Calculated properties

Q: What does r2SCAN+SOC give for LaZnSi in I-4m2 (remark: doubtful: it includes the strain energy of another functional's geometry)?
A: The ΔHf is -0.69 eV per atom.

Task: estimate the GGA-PBEsol result for ZrAgAl in P6_3/mmc.
Answer: ΔHf -0.31 eV per atom

Q: What does OFR2 give for Hf9Ta2NbO3 in P-3m1 (remark: doubtful: it includes the strain energy of another functional's geometry)?
A: The ΔHf is -1.07 eV per atom.

Task: estimate the r²SCAN result for GaAl5P4As2 in P3m1.
Answer: ΔHf -0.67 eV per atom

Q: What does HSE06 give for Ti4AuAsN2 in P-6m2 (remark: doubtful: it includes the strain energy of another functional's geometry)?
A: The ΔHf is -1.27 eV per atom.

Q: What does BEEF-vdW give for SrBi2HfSO5 in P1 (remark: doubtful: it includes the strain energy of another functional's geometry)?
A: The ΔHf is -2.11 eV per atom.

Task: estimate the SevenNet-0+D3(BJ) (machine-learned potential) result for RbZnI3 in C2/m.
Answer: ΔHf -1.26 eV per atom

Q: What does r2SCAN+rVV10 give for CdGa2Se2Te2 in P1 (remark: doubtful: it includes the strain energy of another functional's geometry)?
A: The ΔHf is -0.57 eV per atom.